DFT results

[r2SCAN meta-GGA] GaAs (F-43m), Bi on As's site at the Ga core of the 30° Shockley partial, Burgers vector 1/6⟨112⟩, line along ⟨110⟩, glide plane (111), core structure: glide set, with its core atoms paired along the line, one defect per 16.0 Å of line: nearest-neighbour distance of Bi in the bulk, charge state 0 = 2.64 Å, Löwdin atomic charge on Bi in the bulk (q = 0) = 0.20 e, ΔV_rel (bulk, q = 0) = 15.7 Å³
[r2SCAN meta-GGA] interstitial Bi in p-OSG (SiCOH), CH3/Si = 2/3, for q = +2, averaged over cells with only the lowest-energy site of each counted (remark: this method missed its lab check; the glass is a bond-switching model): separation of the bismuth atom from its closest neighbor = 2.35 Å